compound & case & method & remark & transition-state energy referenced to the vapor-phase reactant [eV] \\
\hline
decomposition of H2O* into OH* and H* over Ru(0001) with MeCp preadsorbed at 1.9 × 10¹⁴ cm⁻² & cell cross-section 1.59 nm^2 & RPBE//rev-vdW-DF2 & any barrier to entering the layer is left out & 0.70 \\